{"formula": "AlAs₃Ga₇N₅", "sg": "Cm, no. 8", "xc": "BEEF-vdW", "density of states within about 0.4 eV of the Fermi level [states/eV per atom]": 0.090}
{"formula": "AsMg₂Ni₃", "sg": "R3̄m, no. 166", "xc": "PBEsol", "density of states within about 0.4 eV of the Fermi level [states/eV per atom]": 0.497}